First-principles data

AlRb₃O₃ (space group C2/m) by r2SCAN → density 4.04 g/cm³, decomposition energy ΔEd (compound minus competing phases) -62 meV/atom, crystal binding energy relative to isolated atoms 4.16 eV per atom
Nb4GeC2 (space group Cmcm) by r²SCAN, for the best-conducting or the mean polarisation (remark: above a zero of ε1 at 0.41 eV that is too damped to count) → lowest plasmon energy for the electric field along the most conductive direction or averaged over directions 21.39 eV
wadeite-type TiRb₂Si₃O₉ by Boltzmann equation in r²SCAN → relative coherence contribution to the lattice thermal conductivity at room temperature (BTE, r2SCAN) 21.12 %, ratio of κL in the most conductive direction to that in the least conductive at room temperature (Boltzmann transport, r²SCAN) 1.41, κ_lat along the lowest-conductivity axis (T = 300 K, r²SCAN) 2.37 W/m·K, ⟨Γ/ω⟩ (phonon BTE, r2SCAN, 300 K) 2.36 %, Tr(κL)/3 at room temperature from DFT (r2SCAN) and the Boltzmann transport equation 2.69 W/m·K
BeHgSe₂ (space group I4̄2d) by r²SCANh → static dielectric constant ε0 14.5
Al₄Mo (space group Cm) by PBEsol → formation energy from the elements -0.24 eV per atom
ZrHf₂N (space group P6₃/mmc) by PBEsol with the coupling to phonons → electronic specific heat coefficient γ 32.02 mJ/(mol K²)
ω-hafnium metal by the bands' velocities (r²SCAN, with PBEsol's spin-orbit correction) → plasma frequency (r2SCAN, with any SOC correction) 3.24 eV
lead tetroxide (Pb₃O₄) (space group Pbam) by r2SCAN → formation energy from the elements -1.13 eV per atom; vs experiment: Pb3O4 (P42/mbc): formation enthalpy = -718.4 kJ/mol, or -1.064 eV/atom (298.15 K)
Cs2PtS2 (space group Immm) by Boltzmann equation in r²SCAN+rVV10 → relative coherence contribution to the lattice thermal conductivity at room temperature (BTE, r2SCAN) 1.38 %, ratio of κL in the most conductive direction to that in the least conductive at room temperature (Boltzmann transport, r²SCAN) 4.98, lowest principal lattice thermal conductivity at room temperature from the phonon Boltzmann equation with r2SCAN force constants 2.01 W/m·K, ⟨Γ/ω⟩ (phonon BTE, r2SCAN, 300 K) 1.71 %, Tr(κL)/3 at room temperature from DFT (r2SCAN) and the Boltzmann transport equation 4.76 W/m·K
Re2SeS3 (space group P-1) by r²SCAN+rVV10 → net magnetic moment μ 0.00 μ_B/atom
BiAlMg₁₄ (space group P6̄m2) by r2SCAN → density 2.66 g/cm³, decomposition energy ΔEd (compound minus competing phases) 47 meV/atom, crystal binding energy relative to isolated atoms 1.87 eV per atom, electronic DOS g(EF) 0.35 per eV per atom
Rb3ErO3 (space group C2/m) by r²SCAN+rVV10 (remark: 4f levels left out) → calculated min. direct gap 2.49 eV
Cu2Al2Te3Se (space group C2) by HSE06 (remark: with a line 92% as strong at 292 cm⁻¹) → wavenumber of the most intense infrared band calculated with HSE06 330 cm⁻¹
Cr₁₁Mo₅(101) (space group Pm), spin polarisation off by LDA → surface energy σ 3.33 J/m2
Nb₂Tl₄O₇ (space group P3̄m1) by HSE06, on the structure from r²SCAN, of the electrons alone, at long wavelengths → Δn (HSE06) 0.098, index of refraction calculated with HSE06 2.069
Zn3CoFe8O16 (space group P-4m2) by r²SCAN, at 300 K with vibrations → r2SCAN volume at room temperature including vibrational effects 10.76 Å³ per atom
ZrSc₅N₆ (space group C2/m) by r2SCAN → shear modulus G 173 GPa, Young's modulus E 412 GPa
Ga₂MgSiN₄ (space group Pmn2₁) by HSE06 → calculated min. direct gap 4.54 eV, density 4.69 g/cm³, decomposition energy ΔEd (compound minus competing phases) 5 meV/atom
alpha-scandium by r²SCAN+rVV10 → formation energy from the elements 0.00 eV per atom
ZrCu₂Tl₂Te₄ (space group C222) by HSE06 → net magnetic moment μ 0.00 μ_B/atom
Y₂PbO₂ (space group I4/mmm) by a learned potential, harmonic, on a structure that the potential relaxed and DFT didn't → lowest zone-center optical phonon frequency (MLIP, imaginary shown as negative) 58 cm⁻¹, highest zone-centre mode wavenumber from an ML force field neglecting LO/TO splitting 570 cm⁻¹, lowest phonon frequency at cell-doubling wavevectors from a machine-learning potential (negative if imaginary) 17 cm⁻¹, largest imaginary phonon frequency from a machine-learning potential (given as negative, 0 if none) 0 cm⁻¹, maximum phonon frequency (machine-learning potential) 636 cm⁻¹, average phonon frequency from a machine-learning interatomic potential 266 cm⁻¹
Ti2MoIr (space group Fm-3m) by the bands' velocities (r²SCAN, with PBEsol's spin-orbit correction) → r2SCAN plasma frequency 5.17 eV
Mo₃Ag₂Te₃O₁₆(100) (space group C2) by r2SCAN → surface energy σ 0.22 J/m2
CsCl-type strontia by HSE06 with spin-orbit coupling → signed inversion gap at the HSE06 level (positive if normal, negative if inverted) 4.36 eV, HSE06+SOC band gap 4.33 eV, topological energy gap from the HSE06 hybrid functional 0.00 eV